Simulation summary

When a 2D sheet of BiSbSe3 (in-plane ε_xx = ε_yy = -1%) is calculated with r²SCAN (remark: doubtful), the electron affinity (EA) is 4.77 eV.
We ran revPBE+D3(BJ) on a 2D sheet of AgP2BiSe6 (in-plane ε_xx = ε_yy = -3%) (remark: doubtful) and found that its electron affinity (EA) is 3.99 eV.
When a 2D sheet of GaSe (in-plane ε_xx = ε_yy = +1.5%) is calculated with GGA-PBEsol, the electron affinity (EA) is 4.02 eV.
When a 2D sheet of Bi2InSbTe6 is calculated with GGA-PBE (remark: doubtful), the electron affinity (EA) is 4.75 eV.